First-principles data

Q: What does revTPSS give for Pd₅ZnSb (space group No. 123)?
A: The calculated band gap E_g is 0.00 eV.

Q: What does EAM (force field) give for AuCu₇ (space group No. 225)?
A: The Hill shear modulus is 26.66 GPa, the E_VRH is 73.98 GPa, the elastic stiffness coefficient c11 is 122.7 GPa, the elastic stiffness coefficient c12 is 103.5 GPa, the elastic stiffness coefficient c44 is 51.22 GPa and the ν (Hill average) is 0.388.

Q: What does DFT-LDA give for AgSc₃As₂Te₂ (space group No. 115)?
A: The calculated band gap E_g is 0.82 eV.

Q: What does rev-vdW-DF2 give for GeSiC (space group No. 164)?
A: The DOS within ~0.2 eV of E_F is 0.187 states/eV per atom.

Q: What does rev-vdW-DF2 give for VSn₂PtS₈ (space group No. 164) (FM ordering)?
A: The magnetization M is 0.08 μB/atom.

Task: estimate the r2SCAN meta-GGA result for GeSnSTe (space group P4/mmm) (at 2 GPa).
Answer: change in cell volume -3.473 %

Task: estimate the HSE06 hybrid DFT result for Nb₂VNi (space group No. 40) (ε_[010] = +1.6%, uniaxial).
Answer: DOS within ~0.2 eV of E_F 0.701 states/eV per atom, elastic strain energy 2.239 meV per atom and uniaxial stress (+ tensile, − compressive) 3.049 GPa

Task: estimate the DFT (PBEsol) result for Ti₂Fe₂Ir₂SnAl (space group No. 115) (ε_[110] = -3%, uniaxial) (remark: doubtful).
Answer: elastic strain energy 8.890 meV per atom

Q: What does r2SCAN meta-GGA give for a 2D sheet of aluminum oxide chloride (with the lattice vectors of VOCl)?
A: The average nearest-neighbor distance ⟨d_NN⟩ is 2.065 Å, the vertical distance between the top and bottom atoms is 4.869 Å and the mean distance d_avg of the 6 nearest atoms from the Al site is 2.098 Å.

Q: What does r2SCAN meta-GGA give for CoPtIr₂Si₅ (space group No. 156)?
A: The mean atomic volume is 14.8 Å^3/atom.

Q: What does HSE06 hybrid DFT give for RbK₂Tl₃I₆ (space group No. 12)?
A: The calculated band gap E_g is 3.85 eV.

Task: estimate the HSE06 hybrid DFT result for Pd₅Cu₄ (space group No. 139) (biaxial ε_∥ = +1%, (100) plane).
Answer: DOS within ~0.2 eV of E_F 0.328 states/eV per atom, elastic strain energy 1.946 meV per atom and mean in-plane normal stress in the tension-positive convention 2.252 GPa

Q: What does HSE06 hybrid DFT give for Li6PO5I (space group F-43m)?
A: The conduction-band effective mass is 0.51 mₑ.

Q: What does SevenNet-0 (machine-learned potential) give for YCuO3 (space group Pm-3m)?
A: The mean atomic volume is 10.8 Å^3/atom.

Q: What does PET-MAD-S 1.6 (machine-learned potential) give for In3Ga2AsSb4 (space group Imm2)?
A: The bulk modulus is 47 GPa.

Q: What does optB88-vdW give for WRu₄Ag₃ (space group No. 139)?
A: The calculated band gap E_g is 0.00 eV.